We ran PET-MAD-S 1.6 (machine-learned potential) on SrAgIn [P-62m] and found that its formation energy from the elements is -0.44 eV/atom.

We ran MS0 on Co3Pd [P-6m2] (no spin) and found that its mean density of states in a window of roughly ±0.2 eV centred on E$_F$ is 2.424 states/eV per atom, its average electron speed at the Fermi level is 1.961 10⁵ m/s and its energy relative to the ferromagnetically initialized state is 706.2 meV per Co atom.

We ran optB88-vdW on CaNiO$_2$ [P4/mmm] and found that its net magnetic moment μ is 0.10 μB per atom.

We ran GAM on BiAgSeTe [R-3m] (remark: doubtful: it includes the strain energy of another functional's geometry) and found that its formation energy from the elements is -0.05 eV/atom.

When Ba$_2$CuInO$_3$S [P4/nmm] is calculated with DFT-r2SCAN, the calculated E$_g$ is 0.89 eV.

We ran PET-OMat-S (machine-learned potential) on In$_4$Al$_3$P$_6$As [R3m] and found that its B$_0$ is 65 GPa.

We ran PET-OMAD-S (machine-learned potential) on Zr$_2$PdCu [P4/mmm] and found that its V/N is 17.4 Å^3/atom.

When Ta$_2$Ni$_3$ [P4/nmm] (biaxially strained by +1% in the (001) plane, cell otherwise fixed) is calculated with DFT-PBEsol, the calculated E$_g$ is 0.00 eV.

When CrRu$_2$ZnCd [Pmmn] (keeping the CrRu$_2$ZnGa lattice) is calculated with DFT-PBEsol, the net magnetic moment μ is 0.08 μB per atom.

We ran DFT-PBEsol on phi-AgIn$_2$ [I4/mcm] (-0.75% uniaxial strain parallel to [001]) (remark: doubtful: the k-mesh, or the interpolation on it, may be too coarse) and found that its strain energy E$_s$ is 0.464 meV per atom and its axial stress under uniaxial loading (tensile positive) is -0.382 GPa.

When KSrBi [P4/nmm] is calculated with DFT-HSE06, the mass per unit volume is 4.009 g cm⁻³, the mean nearest-neighbor separation is 3.433 Å, the lattice parameter along the a axis is 5.694 Å, the c is 8.577 Å and the mean bond length between the Bi site and its 5 nearest neighbours is 3.411 Å.

We ran DFT-PBEsol on MnCu$_3$Fe$_6$Al$_6$ [C2] and found that its minimum distance from Cu to its nearest neighbors is 2.464 Å and its maximum first-shell Cu–neighbour separation r$_{max}$ is 2.959 Å.

When MgZnPb2P4O16 [C2/m] is calculated with DFT-r2SCAN, the conduction-band effective mass is 0.63 m0.

We ran DD-PBE0+SOC on HfTi$_3$O$_8$ [P422] and found that its strong optical absorption onset E$_{onset}$ at 10 μm⁻¹ is 3.851 eV, its reflectance at 589 nm is 18.41 %, its n(589 nm) is 2.503, its extinction coefficient κ (λ = 589 nm) is 0.000, its n(193 nm) is 2.750 and its extinction coefficient κ (λ = 193 nm) is 1.583.

We ran Stillinger-Weber (force field) on Zn$_2$CdHg$_2$Se$_2$Te$_3$ [P1] (54% unlike-species pairs, P1 ordering) and found that its V/N is 29.2 Å^3/atom.

When La$_2$Fe$_{17}$ [R-3m] is calculated with DFT-HSE06 (remark: doubtful: it includes the strain energy of another functional's geometry), the formation energy from the elements is 0.22 eV/atom.

We ran DFT (LDA) on CrTe$_5$ [Cmmm] and found that its net magnetic moment μ is 0.58 μB per atom.

When EuSrTi$_2$O$_6$ [I-42m] (at a pressure of 4 GPa) is calculated with DFT-r2SCAN, the mean density of states in a window of roughly ±0.2 eV centred on E$_F$ is 0.691 states/eV per atom, the degree of spin polarisation around E$_F$ is 83.59 % and the maximum spin magnetic moment on a single atom is 6.380 μB.

When RuZr5N5 [C2/m] (+3% uniaxial strain along [100], other dimensions held) is calculated with DFT-PBEsol, the mean density of states in a window of roughly ±0.4 eV centred on E$_F$ is 0.562 states/eV per atom and the axial stress under uniaxial loading (tensile positive) is 9.733 GPa.

When NbMo$_3$S$_2$Se$_6$ [P-6m2] is calculated with rev-vdW-DF2, the mass per unit volume is 6.305 g cm⁻³, the mean nearest-neighbor separation is 2.515 Å, the lattice parameter along the a axis is 3.302 Å, the c is 25.62 Å and the mean bond length between the Mo site and its 6 nearest neighbours is 2.506 Å.

We ran r²SCAN+D3(BJ) on In$_3$Ga$_3$Se$_4$Te$_2$ [Cm] and found that its harmonic mean of the directional hole effective masses is 0.255 m0.

We ran EAM (force field) on Co$_5$Pd$_3$ [R3m] and found that its B$_0$ is 183 GPa.

We ran DFT-r2SCAN on KGaS$_2$ [C2] and found that its formation energy from the elements is -1.17 eV/atom.

We ran DFT-r2SCAN on MgPd4Zn4 [I4/mmm] and found that its calculated E$_g$ is 0.00 eV.